Computed values

With r2SCAN+rVV10, we obtain for TiTeS [P3m1] a volumetric mass density of 4.90 g/cc, an E_hull (compound itself excluded from the hull) of 16 meV atom⁻¹, a cohesive energy of 4.69 eV/atom and an electronic density of states at the Fermi level N(EF) of 0.33 per eV per atom. With PBE, we obtain for a (1 0 0) slab of BaRu4B4 [P42/n] a WF of 4.31 eV.